{"formula": "amorphous Ga-Zn oxide (Ga:Zn = 2:1)", "case": "O atom (bonded to 3 Ga; 3.05 Å from the defect) at an O vacancy holding one H (charge +1; as H on metal; the missing O was bonded to 3 Ga; nearest metals Ga at 1.8 Å, Ga at 1.9 Å, Ga at 2.8 Å, Ga at 3.5 Å and Ga at 3.7 Å)", "xc": "r2SCAN", "remark": "such values missed their lab check; a learned potential made the glass; includes a lasting rearrangement of the glass; the sign means little, as η is near 1", "C_Q(¹⁷O) [MHz]": 5.25, "electric-field-gradient (EFG) asymmetry η": 0.95}